rev-vdW-DF2//r2SCAN+rVV10 run on Si(100)-(2×1) slab fully F-capped at the dimers, one F per dimer atom, etch step (*Si)2(*SiF)Si• + SF6(g) → (*Si)2(*SiF)SiF + SF5(g) (the dangling bond taking F from SF6), 1.18 nm² cell (remark: not checked against measurements) finished: adsorption energy of the reactant in the initial state, negative when bound = -0.22 eV, ΔEr from isolated reactants to desorbed products = -1.52 eV
HSE06-D3(BJ)//r2SCAN+rVV10 with a ωB97M-V cluster correction run on amorphous SiO2 with 4.1 OH per nm², etch step (*O)3SiF + HBr(g) → (*O)2SiBrF + *OH (HBr breaking the Si-O back bond), at the Si that starts bonded to F at 1.56, O at 1.61, O at 1.62 and O at 1.63 Å, whose 1.63 Å bond breaks, 1.45 nm² cell (remark: not checked against measurements; one patch of a glass that a learned potential made; one site of one small amorphous model; the surface is metastable, as it has a lower form) finished: energy of adsorption before reaction (negative = favourable) = -0.56 eV, reaction energy from separated reactants to product = -0.83 eV
HSE06-D3(BJ)//r2SCAN+rVV10 run on Si0.5Ge0.5(100)-(2×1) slab with every dimer atom bonded to a single F, etch step F2(g) → F (on a further Ge) + F (on its neighbour Si and the site's own Ge), with the surface's Si-Ge (the named bond) parted (the first reaction of F2 near the Ge-Si back bond of (*Si)2(*SiF)GeF), at a site where one Si atom starts bonded to Si at 2.35, Ge at 2.39, Ge at 2.40, Ge at 2.40 Å, 1.22 nm² cell (remark: not checked against measurements; one random arrangement of the alloy) finished: adsorption energy of the reactant in the initial state, negative when bound = -0.04 eV, reaction energy from the separated reactants to the product = -4.69 eV